DFT results

HfSiC2 (R3m, No. 160), +2.4% biaxial strain in the (0001) plane / r2SCAN meta-GGA / energy relative to the unstrained cell: 15.40 meV/atom / mean in-plane stress, positive in tension: 7.536 GPa
MgO, +6.75% shear strain between [001] and [110] / rigid-ion Morse (force field) / energy relative to the unstrained cell: 14.26 meV/atom / shear stress: 7.112 GPa
zinc-blende BeSe (F-43m), +2.4% uniaxial strain along [110], other dimensions held / DFT (PBE) / energy relative to the unstrained cell: 4.663 meV/atom / uniaxial stress, positive in tension: 3.448 GPa
InAlO3 (R3m), -1.2% biaxial strain in the (0001) plane / PW91 / energy relative to the unstrained cell: 3.391 meV/atom / mean in-plane stress, positive in tension: -4.082 GPa
zinc-blende ZnSe (F-43m), -0.8% uniaxial strain along [001] / PET-OMAD-S+D3(BJ) (machine-learned potential) / energy relative to the unstrained cell: 0.202 meV/atom / uniaxial stress, positive in tension: -0.369 GPa
2H-SiC (P63mc), +1.2% uniaxial strain along [0001] / GFN1-xTB (tight binding) / energy relative to the unstrained cell: 2.195 meV/atom / uniaxial stress, positive in tension: 5.218 GPa
B2NAs (P-4m2, No. 115), +2% biaxial strain in the (100) plane / DFT (PBE) / energy relative to the unstrained cell: 11.51 meV/atom / mean in-plane stress, positive in tension: 9.229 GPa
SnGeSSe (R3m), +3% biaxial strain in the (0001) plane, other dimensions held / PET-OMat-S (machine-learned potential) / energy relative to the unstrained cell: 12.85 meV/atom / mean in-plane stress, positive in tension: 2.607 GPa